crystal & symmetry & case & functional & remark & result \\
\hline
C$_{6}$H$_{10}$N$_{2}$O$_{4}$ & No. 72 & under an applied pressure of 8 GPa & rVV10 & - & mean electron effective mass 2.20 m_e \\
Au2 Ge1 Se3 & No. 9 & - & PET-OMAD-S (machine-learned potential) & - & lowest optical phonon at the zone centre (negative if imaginary) 26.10 cm⁻¹ \\
Co1 Ga5 Hf1 & No. 123 & - & r²SCAN+rVV10 & - & formation energy -0.37 eV/atom \\
LaCmBr3Cl3 & P-6 & -3% uniaxial strain along [11-20] & r²SCAN50 & - & largest spin moment on one atom 6.654 μB \\
C2 Ca1 F6 O6 S2 & No. 148 & - & SevenNet-0+D3(BJ) (machine-learned potential) & - & formation energy -1.76 eV/atom \\
Cd3 Se2 Sn2 Te3 & No. 12 & - & r²SCAN & - & volume 27.9 Å³/atom \\
Bi1 Cd1 Pb1 Sb1 & No. 24 & - & HSE & - & computed band gap 0.00 eV \\
Hf3 S2 Se10 Sn3 & No. 8 & - & r²SCAN+D3(BJ) & - & formation energy -0.98 eV/atom \\
As1 Mo2 Ni1 & No. 11 & - & GGA-PBEsol & - & density of states within about 0.2 eV of the Fermi level 0.604 states/eV per atom \\
HfRe2S3Se2Te & Cm & - & r²SCAN+rVV10 & - & shortest distance from Re to its first shell of neighbours 2.355 Å; longest distance from Re to its first shell of neighbours 2.678 Å \\
C10H2I2O2S2 & P21/c & - & HSE06+D3(BJ) & - & computed band gap 1.78 eV \\
Ba2 Ir1 O6 & No. 225 & (110) biaxial strain, ε = +3% & optB86b-vdW & - & density of states within about 0.2 eV of the Fermi level 0.651 states/eV per atom \\
Ge1 Hf1 O8 Sn2 & No. 65 & - & r²SCAN & - & formation energy -2.34 eV/atom \\
B4 Ga1 N3 P2 & No. 160 & - & GFN1-xTB (tight binding) & doubtful: the gap is so narrow that the bands may be crossed or inverted & computed band gap 0.14 eV \\
Mo2 Nb1 Si2 V3 & No. 25 & +1.5% axial strain in the [010] direction & GGA-PBEsol & - & computed band gap 0.00 eV \\
As3 Ga3 In1 Sb1 & No. 156 & keeping the InGa$_{3}$P$_{3}$Sb lattice & GGA-PBEsol & - & shear modulus (Hill average) 31.47 GPa; Young's modulus (Hill average) 84.18 GPa; elastic constant C11 130.2 GPa; elastic constant C12 70.59 GPa; elastic constant C13 53.04 GPa; elastic constant C33 163.0 GPa \\